Calculated properties

* HfZr2Au (P4mm): r2SCAN meta-GGA DOS at EF with SOC 0.62 per eV per atom
* tetragonal Ir₃RuZr₄ (I4/mmm, tetragonal): r2SCAN meta-GGA g(EF) 0.59 per eV per atom
* CaPbTeO6 (P312): r2SCAN meta-GGA ⟨V_Bader⟩(Ca) 12.7 Å3, ⟨V_Bader⟩(Pb) 14.1 Å3, ⟨V_Bader⟩(Te) 8.6 Å3, ⟨V_Bader⟩(O) 15.2 Å3
* tetragonal Bi₂Se₂Cl₇ (P4/n, tetragonal): r2SCAN+rVV10 principal EFG component Vzz at the Bi site -21.5 ×10²¹ V/m², asymmetry parameter η of the Bi EFG tensor 0.68, size of the Bi NMR quadrupolar coupling CQ 220 MHz, highest ν_NQR(Bi) 35.2 MHz, principal EFG component Vzz at the Se site -30.8 ×10²¹ V/m², asymmetry parameter η of the Se EFG tensor 0.67